Computed values

Within ωB97M-V//r2SCAN+rVV10, the reaction O-H* + HfCp(NMe2)3 → O-Hf(C5H5)(NMe2)2* + HNMe2 (HfCp(NMe2)3 = (cyclopentadienyl)tris(dimethylamido)hafnium) on amorphous HfO<sub>2</sub> with 6.7 OH/nm² (1.19 nm² supercell) (remark: r2SCAN+rVV10 missed its lab check on barriers; a lower path may exist; one patch of a glass that a learned potential made) is found to have an apparent activation energy relative to the separated reactants of -1.81 eV.

The reaction O-H* + HfCp(NMe2)3 → O-Hf(C5H5)(NMe2)2* + HNMe2 (HfCp(NMe2)3 = (cyclopentadienyl)tris(dimethylamido)hafnium) at a full inhibitor layer of trimethoxy(propyl)silane (bound by Si(nPr)(OMe)3 + H* → SiC5H13O2* + CH4O; 2.8 per nm²), less one molecule per cell, on amorphous SiO<sub>2</sub> with 4.1 OH/nm² (1.45 nm² supercell) was studied in optB88-vdW//r2SCAN+rVV10 (remark: not checked against measurements; from a constrained structure, not a true saddle; one patch of a glass that a learned potential made; the slab has a lower form; the top may be a constrained point on the way into the layer), where its apparent activation energy relative to the separated reactants equals -0.17 eV and its TS energy on the inhibited surface relative to that on the uninhibited surface, each at its best site equals 1.74 eV.

Within r2SCAN+rVV10, the reaction MoCp2H2 → MoH(C5H5)2* + H* (MoCp2H2 = bis(cyclopentadienyl)dihydridomolybdenum) at a full inhibitor layer of (dimethylamino)trimethylsilane (bound by SiMe3(NMe2) → SiC5H14N* + ½ H2; 2.0 per nm²) on bare W(110) (1.48 nm² cell) (remark: not checked against measurements; the inhibitors move aside, over an unknown barrier; the top may be a constrained point on the way into the layer) is found to have an apparent activation energy relative to the separated reactants of 0.39 eV and a TS energy on the inhibited surface relative to that on the uninhibited surface, each at its best site of 5.45 eV.

Within PBE0-D3(BJ) on r2SCAN+rVV10 geometries, the reaction Nb-O + H2O → Nb-OH + H-O of one molecule with one Nb-O bond in Nb<sub>2</sub>O<sub>5</sub> in the amorphous state (one typical bond, r = 2.05 Å, θ(Nb–O–Nb) = 110°, nearest neighbors of attacked Nb: 7 O, of leaving O: 2 Nb) (remark: barely checked against measurements; a learned potential made the glass; other bonds change too; probably about 0.2 eV too low, to judge by coupled cluster on molecules; the search is unsure in glasses with a metal; the attacked bond doesn't fully break) is found to have a transition-state energy relative to the gas-phase molecule and pristine glass of 0.78 eV.

The reaction [C5H7O2]* + Hf(NEtMe)4 → NEtMe* + [C5H7O2]Hf(NEtMe)3 (Hf(NEtMe)4 = tetrakis(ethylmethylamido)hafnium) at a full inhibitor layer of acetylacetone (enol) (bound by Hacac + NH2* → C5H7O2* + NH3; 3.4 per nm²) on amorphous Si3N4 with 4.3 NH2 and 4.3 NH per nm² (1.16 nm² cell) was studied in r2SCAN+rVV10 (remark: not checked against measurements; from a constrained structure, not a true saddle; its edge-sharing tetrahedra may be unusually reactive; one patch of a glass that a learned potential made; other bonds change too; the slab has a lower form), where its apparent activation energy relative to the separated reactants equals 4.98 eV and its activation barrier from the adsorbed state equals 5.88 eV.

The reaction Ru(tmm)(CO)3 → C7H5O3Ru* + H* (by C-H scission; Ru(tmm)(CO)3 = tricarbonyl(trimethylenemethane)ruthenium) at a full inhibitor layer of trimethylamine (bound by NMe3 → C3H8N* + ½ H2; 3.2 per nm²) on bare (0001) face of ruthenium (1.57 nm² supercell) was studied in rev-vdW-DF2//r2SCAN+rVV10 (remark: not checked against measurements), where its apparent activation energy relative to the separated reactants equals 0.82 eV, its activation barrier from the adsorbed state equals 1.39 eV, its TS energy on the inhibited surface relative to that on the uninhibited surface, each at its best site equals 3.85 eV and its energy of the adsorbed products relative to the separated reactants equals 0.35 eV.

The reaction Hf(NMe2)4 → C8H23HfN4* + H* (by C-H scission; Hf(NMe2)4 = tetrakis(dimethylamido)hafnium) at a full inhibitor layer of 1,3-dimethylimidazol-2-ylidene (bound by IMe → C5H7N2* + ½ H2; 3.4 per nm²), less one molecule per cell, on bare Cu(111) (1.48 nm² cell) was studied in optB88-vdW//r2SCAN+rVV10 (remark: not checked against measurements; from a constrained structure, not a true saddle; its electronic state is in doubt; the inhibitors move aside, over an unknown barrier), where its apparent activation energy relative to the separated reactants equals 0.49 eV and its activation barrier from the adsorbed state equals 1.70 eV.

The reaction O-H* + AlMe2(OiPr) → O-AlMe(OiPr)* + CH4 (AlMe2(OiPr) = isopropoxodimethylaluminium) at a full inhibitor layer of bis(dimethylamino)dimethylsilane (bound by SiMe2(NMe2)2 + H* → SiC4H12N* + C2H7N; 1.8 per nm²), less one molecule per cell, on amorphous Al<sub>2</sub>O<sub>3</sub> with 7.2 OH/nm² (1.11 nm² supercell) was studied in HSE06-D3(BJ)//r2SCAN+rVV10 (remark: not checked against measurements; one patch of a glass that a learned potential made; the slab has a lower form), where its apparent activation energy relative to the separated reactants equals -1.91 eV, its activation barrier from the adsorbed state equals 0.63 eV, its TS energy on the inhibited surface relative to that on the uninhibited surface, each at its best site equals -0.03 eV, its energy of the adsorbed products relative to the separated reactants equals -3.53 eV and its reaction energy from the separated reactants to the separated products equals -3.32 eV.